First-principles data

CdGeN2 (space group Pna21) by r2SCAN → density 6.74 g/cm³, energy above competing phases -7 meV/atom, cohesive energy 3.74 eV/atom
AgZnGaTe$_{3}$ (space group #8) by r2SCAN+rVV10 → density 5.86 g/cm³, energy above competing phases 16 meV/atom, cohesive energy 2.91 eV/atom
Zn$_{2}$TeSe (space group #156) by r2SCAN+rVV10 → density 5.54 g/cm³, energy above competing phases 36 meV/atom, cohesive energy 2.79 eV/atom
Ni$_{8}$Ge$_{2}$B$_{3}$ (space group #59) by r2SCAN+rVV10 → density 8.47 g/cm³, energy above competing phases -22 meV/atom, cohesive energy 5.42 eV/atom, states at Fermi level 0.24 per eV per atom
TiSnS$_{2}$ (space group #166) by r2SCAN → density 4.51 g/cm³, energy above competing phases 35 meV/atom, cohesive energy 4.58 eV/atom, states at Fermi level 0.57 per eV per atom
MgNi$_{3}$B$_{4}$O$_{10}$ (space group #1) by r2SCAN+U → density 3.97 g/cm³, energy above competing phases 4 meV/atom
Mo$_{4}$O$_{11}$ (space group #26) by r2SCAN+U → density 3.99 g/cm³, energy above competing phases 9 meV/atom, states at Fermi level 0.02 per eV per atom
Y$_{12}$Fe$_{5}$C$_{15}$ (space group #189) by r2SCAN → density 5.29 g/cm³, energy above competing phases -6 meV/atom, cohesive energy 6.25 eV/atom, states at Fermi level 0.27 per eV per atom
Mn$_{5}$ZnGa$_{4}$ (space group #123) by r2SCAN → density 7.30 g/cm³, energy above competing phases 11 meV/atom, cohesive energy 3.10 eV/atom, states at Fermi level 0.47 per eV per atom
Y2AuGe (space group Amm2) by r2SCAN → density 7.82 g/cm³, energy above competing phases -10 meV/atom, cohesive energy 4.88 eV/atom, states at Fermi level 0.31 per eV per atom
rhombohedral Sb$_{2}$Te$_{3}$ by r2SCAN+rVV10 → density 6.33 g/cm³, energy above competing phases -36 meV/atom, cohesive energy 2.75 eV/atom [experiment: density 6.52 g/cm³ (rhombohedral, 298 K), cohesive energy 2.53 eV per atom (heats of formation)]
gray tin (Sn) by r2SCAN+rVV10 → density 5.66 g/cm³, energy above competing phases 0 meV/atom, cohesive energy 3.47 eV/atom, states at Fermi level 0.01 per eV per atom [experiment: density 5.75 g/cm³ (grey tin, 293 K), cohesive energy 72 kcal/mol (grey tin, diamond structure, enthalpy of atomisation at 298 K)]
Hf$_{2}$Bi (space group #12) by r2SCAN+rVV10 → density 13.52 g/cm³, energy above competing phases -28 meV/atom, cohesive energy 5.55 eV/atom, states at Fermi level 0.39 per eV per atom
Mn$_{2}$V$_{3}$O$_{8}$ (space group #29) by r2SCAN+U+rVV10 → density 4.55 g/cm³, energy above competing phases 35 meV/atom
LiTi$_{3}$O$_{6}$ (space group #12) by r2SCAN → density 3.92 g/cm³, energy above competing phases 12 meV/atom, cohesive energy 6.42 eV/atom, states at Fermi level 0.22 per eV per atom
MgHg4Se5 (space group I-4) by r2SCAN+rVV10 → density 7.15 g/cm³, energy above competing phases 34 meV/atom, cohesive energy 2.29 eV/atom
AcGaN (space group #166) by r2SCAN → density 8.14 g/cm³, energy above competing phases -35 meV/atom, cohesive energy 4.77 eV/atom, states at Fermi level 0.05 per eV per atom
Nb$_{2}$Te$_{4}$O$_{13}$ (space group #7) by r2SCAN → density 5.27 g/cm³
Y$_{2}$GeSe (space group #166) by r2SCAN → density 5.45 g/cm³, energy above competing phases 17 meV/atom, cohesive energy 5.29 eV/atom, states at Fermi level 0.13 per eV per atom
CaAu$_{4}$Cd$_{2}$ (space group #139) by r2SCAN → density 12.28 g/cm³, energy above competing phases -20 meV/atom, states at Fermi level 0.27 per eV per atom
KLiCdTe$_{2}$ (space group #119) by r2SCAN+rVV10 → density 4.48 g/cm³, energy above competing phases -23 meV/atom, cohesive energy 2.77 eV/atom
Ba$_{2}$LaSbO$_{6}$ (space group #148) by r2SCAN → density 6.49 g/cm³, energy above competing phases -77 meV/atom, cohesive energy 5.62 eV/atom
Ni4SnAs3 (space group Imm2) by r2SCAN+rVV10 → density 8.25 g/cm³, energy above competing phases 11 meV/atom, cohesive energy 4.33 eV/atom, states at Fermi level 0.40 per eV per atom
CaBiO$_{3}$ (space group #14) by r2SCAN+rVV10 → density 6.94 g/cm³, energy above competing phases 18 meV/atom, cohesive energy 4.72 eV/atom